Calculated properties

low-density a-InGaZnO4 (ρ = 5.53 g/cm³), O atom (bonded to 3 In at 2.07 to 2.22 Å), quenched, defect-free, sample ID 4 by LAK on r2SCAN geometries (remark: such values missed their lab check; a learned potential made the glass) -> C_Q(¹⁷O) 3.40 MHz
a-In–Ga–Zn–O with cation ratio In:Ga:Zn = 5:1:6, O atom (bonded to 4 Zn; 3.14 Å from the defect) at an O vacancy holding two H (charge +2; as one H on metal and a hydroxyl; the missing O was bonded to 2 In and 1 Ga; nearest metals Ga at 1.7 Å, In at 2.1 Å, Zn at 3.2 Å, In at 3.3 Å and Zn at 3.4 Å) by r2SCAN (remark: such values missed their lab check; a learned potential made the glass; the sign means little, as η is near 1) -> C_Q(¹⁷O) 2.55 MHz, asymmetry parameter of the nuclear quadrupole interaction 0.90